Calculated properties

With r²SCAN+rVV10 shifted to the HSE06 gap, we obtain for Rb<sub>2</sub>SbBr<sub>5</sub> [I4mm] an ordinary index n<sub>o</sub> at 589 nm (E ⊥ c) of 2.09 and a refractive index n<sub>c</sub> at 589 nm of 1.87.

Calculations on KLi2Cu3As2 [R-3m] with r2SCAN yield an energy separation between the two highest valence bands of 0.00 eV.